## solid Ti(C18H24N2)(NMe2)2 (C18H24N2 has SMILES CC1(C)CC(C)(C)CC(c2ccc[n-]2)(c2ccc[n-]2)C1), molecular crystal, sp. gr. P21/c, Z(primitive) = 4
rev-vdW-DF2 results
average Ti-N bond distance: 2.030 Å
average Ti-C bond distance: 2.383 Å
shortest intermolecular C···H distance: 2.40 Å
shortest intermolecular H···H distance: 2.16 Å
shortest intermolecular N···H distance: 2.69 Å

## solid Ti(C14H25N2)2(NMe2)2 (C14H25N2 has SMILES CC(=NC1CCCCC1)[N-]C1CCCCC1), crystallizing as discrete molecules in P21, with Z = 2 for the primitive cell
rev-vdW-DF2 results
average Ti-N bond distance: 2.109 Å
shortest intermolecular C···H distance: 2.76 Å
shortest intermolecular H···H distance: 2.22 Å
shortest intermolecular C···C distance: 3.61 Å